{"formula": "AuGeRh2", "sg": "Fm-3m", "case": "on the lattice of Rh2CuGe", "xc": "vdW-DF3-opt2", "bulk modulus B_0 [GPa]": 372}